Simulation summary

Calculations on AgCo5Ni4 [P3m1, trigonal] with PBEsol yield a magnetization M of 1.1 μ_B/atom.
With PBE, we obtain for FeCoB2 [I-4m2] (-2.25% biaxial strain in the (001) plane, other dimensions held) a magnetization M of 0.4 μ_B/atom.
With rev-vdW-DF2, we obtain for CuH12N2O6Sn [P-1, triclinic] (+3% biaxial strain in the (100) plane, other dimensions held) a magnetization M of 0.0 μ_B/atom.
With PBE, we obtain for Bi2AlFeO6 [Amm2] a magnetization M of 0.5 μ_B/atom.
With TPSS, we obtain for Heusler MnPd2Sb [Fm-3m, cubic] a magnetization M of 1.1 μ_B/atom. Experiment gives MnPd2Sb (Fm-3m) a saturation moment per atom of 1.1 μB (L2_1 Heusler).
Calculations on Na2MnN2 [P-3m1] with r2SCAN yield a magnetization M of 0.5 μ_B/atom.
Calculations on CsMo2O8V [P-3m1, trigonal] with WC yield a magnetization M of 0.2 μ_B/atom.
Calculations on Heusler Fe2MnSi (-2% uniaxial strain along [111]) with LDA yield a magnetization M of 0.8 μ_B/atom. As measured, unstrained Fe2MnSi (L21, Fm-3m) has a saturation moment per atom of 0.44 μB (spontaneous magnetisation at 4.2 or 5 K).
With PBE+U, we obtain for AsBiCo2O6 [Cmcm, orthorhombic] a magnetization M of 0.0 μ_B/atom.
With LDA, we obtain for CoNi6Pd [P4/mmm, tetragonal] a magnetization M of 0.7 μ_B/atom.
With PBE, we obtain for FeNi4Pd2Pt [P4mm, tetragonal] a magnetization M of 0.8 μ_B/atom.
Calculations on NiBr2 [R-3m] (+2.4% biaxial strain in the (0001) plane, other dimensions held) with r2SCAN+rVV10 yield a magnetization M of 0.7 μ_B/atom.